{"compound": "amorphous SiO2 surface with an OH density of 4.1 nm⁻²", "system": "reaction O-H* + Ru(tmm)(CO)3 → O-Ru(CO)3(tmm·H)* (Ru(tmm)(CO)3 = tricarbonyl(trimethylenemethane)ruthenium) at a full inhibitor layer of (dimethylamino)trimethylsilane (bound by SiMe3(NMe2) + H* → SiC3H9* + C2H7N; 2.8 per nm²), less one molecule per cell,, 1.45 nm² periodic slab model", "method": "rev-vdW-DF2//r2SCAN+rVV10", "remark": "not checked against measurements; one patch of a glass that a learned potential made; the slab has a lower form", "ETS relative to the separated reactants [eV]": 1.16, "activation barrier from the adsorbed state [eV]": 1.68, "ΔETS = ETS(with inhibitor) − ETS(without inhibitor), best site on each surface [eV]": 0.92, "reaction energy with the products still adsorbed, referenced to the separated reactants [eV]": 0.03}
{"compound": "amorphous Si3N4 surface with 4.3 NH2 nm⁻² and 4.3 NH nm⁻²", "system": "reaction [C2F3O2]* + Ru(EtCp)2 → EtCp* + [C2F3O2]Ru(EtCp) (Ru(EtCp)2 = bis(ethylcyclopentadienyl)ruthenium) at a full inhibitor layer of CF3COOH (bound by CF3COOH + NH2* → C2O2F3* + NH3; 3.4 per nm²), 1.16 nm² periodic slab model", "method": "rev-vdW-DF2//r2SCAN+rVV10", "remark": "not checked against measurements; a structure isn't fully relaxed; from a constrained structure, not a true saddle; its edge-sharing tetrahedra may be unusually reactive; one patch of a glass that a learned potential made; other bonds change too; the slab has a lower form", "ETS relative to the separated reactants [eV]": 5.20, "activation barrier from the adsorbed state [eV]": 5.77}